{"formula": "pristine Cu(111)", "case": "reaction [C4H9S]* + Ru(C6H6)(chd) → [C4H9S]Ru(C6H6)* + chd (Ru(C6H6)(chd) = (benzene)(1,3-cyclohexadiene)ruthenium) at a full inhibitor layer of butanethiol (bound by BuSH → C4H9S* + ½ H2; 6.1 per nm²), less one molecule per cell,, cell footprint 1.48 nm², gas pressure set to 10 Pa", "xc": "transition-state theory on r²SCAN+rVV10", "remark": "not checked against measurements; from a constrained structure, not a true saddle; its electronic state is in doubt; with estimated vibrations", "log10 of the frequency factor for reaction of the adsorbed molecule in s⁻¹ at 250 °C": 13.5, "log10(k/s⁻¹) from the adsorbed state at 250 °C": -26.6}
{"formula": "wz-CoO(0001) with 5.7 bridging OH nm⁻², as a model of the native oxide on cobalt", "case": "reaction O-H* + Ru(EtCp)2 → O-Ru(EtCp)* + EtCpH (Ru(EtCp)2 = bis(ethylcyclopentadienyl)ruthenium) at a full inhibitor layer of butylphosphonic acid (bound by BuPO3H2 → PC4H10O3* + H*; 2.8 per nm²), less one molecule per cell,, cell footprint 1.40 nm², gas pressure set to 10 Pa", "xc": "transition-state theory on r²SCAN+rVV10", "remark": "not checked against measurements; an unconfirmed saddle; with estimated vibrations", "log10 of the frequency factor for reaction of the adsorbed molecule in s⁻¹ at 250 °C": 13.3}
{"formula": "bare W(110)", "case": "reaction Mo(cht)(CO)3 → Mo(cht)(CO)2* + CO* (Mo(cht)(CO)3 = tricarbonyl(cycloheptatriene)molybdenum) at a full inhibitor layer of ethanol (bound by EtOH → C2H5O* + ½ H2; 6.7 per nm²), less one molecule per cell,, 1.48 nm² cell, gas at 10 Pa", "xc": "transition-state theory on r²SCAN+rVV10", "remark": "not checked against measurements; a higher saddle may lie on the way; a spectator ligand has slipped on or left its metal; from a constrained structure, not a true saddle; the reference layer relaxed to a lower form; with estimated vibrations", "log10 of the frequency factor for reaction of the adsorbed molecule in s⁻¹ at 250 °C": 9.7, "log10(k/s⁻¹) from the adsorbed state at 250 °C": -8.7}
{"formula": "pristine Co(0001)", "case": "reaction CCTBA → Co2(CO)5(C6H10)* + CO* (CCTBA = dicobalt hexacarbonyl tert-butylacetylene), cell footprint 1.47 nm², gas pressure set to 10 Pa", "xc": "transition-state theory on r²SCAN+rVV10", "remark": "this method missed its lab check on sticking probabilities; from a constrained structure, not a true saddle; with estimated vibrations", "log10 of the frequency factor for reaction of the adsorbed molecule in s⁻¹ at 250 °C": 13.0, "log10(k/s⁻¹) from the adsorbed state at 250 °C": 9.7}
{"formula": "amorphous HfO2 with 6.7 OH per 100 Å² of surface", "case": "reaction HfCl4 → HfCl3* + Cl* at a full inhibitor layer of butyl(dimethylamino)dimethylsilane (bound by SiMe2(nBu)(NMe2) + H* → SiC6H15* + C2H7N; 2.5 per nm²), less one molecule per cell,, cell footprint 1.19 nm², gas pressure set to 10 Pa", "xc": "transition-state theory on r²SCAN+rVV10", "remark": "not checked against measurements; an unconfirmed saddle; one patch of a glass that a learned potential made; with estimated vibrations", "log10 of the frequency factor for reaction of the adsorbed molecule in s⁻¹ at 250 °C": 12.1, "log10(k/s⁻¹) from the adsorbed state at 250 °C": -2.6}
{"formula": "amorphous Al2O3 with 7.2 OH per 100 Å² of surface", "case": "reaction O-H* + MoO2Cl2 → O-MoO2Cl* + HCl at a full inhibitor layer of octylphosphonic acid (bound by OctPO3H2 → OctPO3H2*; 4.5 per nm²), less one molecule per cell,, cell footprint 1.11 nm², gas pressure set to 10 Pa", "xc": "transition-state theory on r²SCAN+rVV10", "remark": "not checked against measurements; from a constrained structure, not a true saddle; one patch of a glass that a learned potential made; the reference layer relaxed to a lower form; the slab has a lower form; the top may be a constrained point on the way into the layer; with estimated vibrations", "log10 of the frequency factor for reaction of the adsorbed molecule in s⁻¹ at 400 °C": 13.0, "log10(k/s⁻¹) from the adsorbed state at 400 °C": 4.5}
{"formula": "pristine cubic TaN(100), distorted", "case": "reaction Hf(NMe2)4 → Hf(NMe2)3* + NMe2* (Hf(NMe2)4 = tetrakis(dimethylamido)hafnium) at a full inhibitor layer of ethanol (bound by EtOH → C2H5O* + ½ H2; 7.8 per nm²), cell footprint 1.54 nm², gas pressure set to 10 Pa", "xc": "transition-state theory on r²SCAN+rVV10", "remark": "not checked against measurements; a structure isn't fully relaxed; from a constrained structure, not a true saddle; its electronic state is in doubt; the ideal slab's distortion is peculiar to this cell; the inhibitors move aside, over an unknown barrier; with estimated vibrations", "log10 of the frequency factor for reaction of the adsorbed molecule in s⁻¹ at 250 °C": 8.4, "log10(k/s⁻¹) from the adsorbed state at 250 °C": -35.4}
{"formula": "amorphous MoO3 with 4.1 OH per nm² (a model of molybdenum's native oxide)", "case": "reaction O-H* + Ru(EtCp)2 → O-Ru(EtCp)* + EtCpH (Ru(EtCp)2 = bis(ethylcyclopentadienyl)ruthenium) at a full inhibitor layer of ethanol (bound by EtOH + OH* → C2H5O* + H2O; 3.4 per nm²), 1.46 nm² cell, gas at 10 Pa", "xc": "transition-state theory on r²SCAN+rVV10", "remark": "not checked against measurements; its electronic state is in doubt; one patch of a glass that a learned potential made; with estimated vibrations", "log10 of the frequency factor for reaction of the adsorbed molecule in s⁻¹ at 250 °C": 13.2}